Hf2NbSi2 (P4/mbm) by r²SCAN → K0 168 GPa
WV₇Sr₁₆O₃₂ (P4/mmm) by r²SCAN+U (remark: the magnetic order is undecided) → net magnetic moment μ 0.02 μB/atom
MgHgTe2 (I-42d), neutral Hg vacancy, Hg-rich by r²SCAN → ΔEf 2.24 eV
SnPbS₂ (Pmc2₁) by r²SCAN+rVV10 → net magnetic moment μ 0.00 μB/atom
orthorhombic copper zinc germanium sulfide by HSE06+D3 → net magnetic moment μ 0.00 μB/atom
SnRb₂As₂Se₆ (P3̄) by HSE06 → computed Eg 1.27 eV
MoSi2-type FeAl2 (I4/mmm) by r²SCAN → net magnetic moment μ 0.00 μB/atom
Ru₆Nb₇B₈ (P6/m), (112̄0) slab by r²SCAN → specific surface energy 3.16 J m-2
Cs8Cd7In8MoF48 (Cm) by r²SCAN → V/N 18.1 Å³/atom
MoIn₆O₁₂ (R3̄) by HSE06 with spin-orbit coupling where it matters, at 300 K → HSE06 electron DOS mass 6.98 mₑ
Bi3O2Se3 (I4/mmm) by GLLB-SC → computed offset of the lowest direct bandgap above the fundamental bandgap with the GLLB-SC functional 0.01 eV
YNiSi2 (Cmcm), (100) surface, no spin by r²SCAN → specific surface energy 1.66 J m-2
SrWN3 (P21/c), (10-1) surface by r²SCAN → specific surface energy 0.98 J m-2
Al₆FeGe₂ (P6̄2m) by r²SCAN → heat of formation -0.02 eV per atom
Ga₃Cu₃Te₄Se₂ (C2) by r²SCAN → theoretical density 5.81 g/cm3, energy above the lowest-energy combination of other phases 17 meV atom⁻¹, cohesive energy per atom 3.27 eV per atom
ordered Mg₀.₅Zn₀.₅O (Pmc2₁) by HSE06 → computed Eg 3.84 eV [measured: Mg0.5Zn0.5O (alloy): band gap = 4.5 eV (film)]
BiPd₆Zr (Fm3̄m), (110) slab by r²SCAN → specific surface energy 1.40 J m-2
ZnNi₇P₂ (I4/mmm), (116) slab by RPBE (remark: on (116), next to Ni and Zn) → Ea(N₂(g) dissociative adsorption, RPBE) 2.76 eV, RPBE activation energy for N₂* dissociation 3.12 eV, RPBE transition-state energy for N₂ dissociation 2.76 eV, RPBE energy of N₂ fragments coadsorbed on neighboring sites 2.57 eV
Au₅MgCa (I4̄m2), (110) slab by r²SCAN → *COOH adsorption energy ΔE from r2SCAN -1.20 eV, *HCOO adsorption energy ΔE from r2SCAN -2.46 eV, E_ads(COOH) − E_ads(HCOO) (r2SCAN) 1.257 eV
VMn₂O₅ (C2/c) by r²SCAN+U → net magnetic moment μ 0.00 μB/atom
Tc₂VZr (Fm3̄m), (210) slab by r²SCAN → specific surface energy 2.78 J m-2
BiBe26Se27 (F-43m) by HSEsol → theoretical density 4.57 g/cm3, energy above the lowest-energy combination of other phases 83 meV atom⁻¹
ZnHf₂N (Cmcm), (150) slab by RPBE (remark: on (150), nearest to Hf, at a higher saddle than the lowest, with the bond at 1.15 Å) → RPBE transition-state energy for N₂ dissociation -0.057 eV
Hg₇Pd₂Cs₃ (I4/mmm) by r²SCAN+rVV10 → heat of formation -0.27 eV per atom
zirconium diphosphide (Pnma) by r²SCAN → heat of formation -1.08 eV per atom
antiperovskite ZnCu₃N by r²SCAN → heat of formation 0.28 eV per atom
In₂MgGeN₄ (I4̄2m) by HSE06+D3 → net magnetic moment μ 0.00 μB/atom
InCu₂O₄ (I4₁/a) by r²SCAN+U → heat of formation -1.13 eV per atom
ordered MgSe₀.₂S₀.₈ (I4/mmm) by r²SCAN+rVV10 → V/N 18.0 Å³/atom
Hf2SnC MAX phase (P63/mmc) by r²SCAN → computed Eg 0.00 eV
In₃Y₅Ca (P6₃/mcm), (0001) slab by r²SCAN → specific surface energy 1.07 J m-2
Cu2Al2Te3S (C2), neutral S vacancy, S-rich by r²SCAN → ΔEf 3.60 eV